DFT results

With WC, we obtain for a neutral vacancy on the Nb sublattice (V_Nb) in Nb4InTe4Se4 (F-43m) (52-atom host supercell) (remark: doubtful: the cells may differ in a second way, such as a distortion that only some of them made, so their differences needn't come from the stated change) a N(E) within ~0.4 eV of EF of 0.530 states/eV per atom.
Calculations on Ag substituting for V in 1T-VSe2 (P-3m1) (1 in 9) with r2SCAN+D3(BJ) yield a N(E) within ~0.4 eV of EF of 0.497 states/eV per atom, a DOS spin polarization near EF of 49.91 %, a net magnetic moment of the simulation cell (spin only) of 8.337 Bohr magnetons and a largest local spin magnetic moment μ_spin of 1.417 Bohr magnetons.